Calculated properties

formula & case & functional & remark & result \\
\hline
BH2N(C(CH3)(NCH3))(CH3) adsorbed on Ni(111) & - & rev-vdW-DF2 & this method missed its lab check & adsorption energy (negative values indicate binding) -2.34 eV; formation energy referenced to gas-phase BH3, NH3, CH4 and H2 0.76 eV \\
Y/Ta co-doped tetragonal HfO2 (P42/nmc) with 12.5% Y and 12.5% Ta on the cation sites & zero pressure, one Hf24Y4Ta4O64 SQS & r2SCAN+rVV10 & the tetragonal cell is distorted, and is tetragonal only on average & theoretical density 9.908 g/cm³; effective infrared-active mode frequency 207 cm-1 \\
diamond-cubic Ge & Te at a substitutional site, +2 charge state, excluding phonon scattering by free carriers & PBEsol (partly with r2SCAN force constants) + T-matrix and Boltzmann transport & the same calculation in r2SCAN missed its lab check on dopants that give free carriers; from a small supercell, whose images affect the defect strongly; the host's gap nearly or wholly closes in this functional & lattice thermal conductivity κL (300 K, 1e17 defects/cm³) 49.9 W/(m K); lattice thermal conductivity κL (300 K, 1e18 defects/cm³) 49.7 W/(m K); lattice thermal conductivity κl (300 K, 1e19 defects/cm³) 47.6 W/(m K); κph (T = 300 K, N_def = 1 × 10²⁰ cm⁻³) 37.2 W/(m K); lattice thermal conductivity at 300 K for a defect concentration of 1 × 10²¹ cm⁻³ 19.0 W/(m K) \\
model SiOCH: methylated a-SiO2, 2.8 Si-CH3 nm⁻², 1.4 OH nm⁻² & reaction O-H* + Ta(NtBu)(NMe2)3 → O-Ta(NHtBu)(NMe2)3* (Ta(NtBu)(NMe2)3 = (tert-butylimido)tris(dimethylamido)tantalum), at a gas pressure of 10 Pa, in a 1.45 nm² simulation cell & transition-state theory on ωB97M-V//r2SCAN+rVV10 & r2SCAN+rVV10 missed its lab check on sticking probabilities; one patch of a glass that a learned potential made; the product can fall back, so it assumes a further step that takes 1 s; the slab may have a lower form; with estimated vibrations & common logarithm of the net per-site reaction rate in s⁻¹ at 150 °C, competition from other reactions ignored 2.5; common logarithm of the net per-site reaction rate in s⁻¹ at 250 °C, competition from other reactions ignored 0.8; common logarithm of the net per-site reaction rate in s⁻¹ at 350 °C, competition from other reactions ignored -2.0; common logarithm of the net per-site reaction rate in s⁻¹ at 450 °C, competition from other reactions ignored -4.2 \\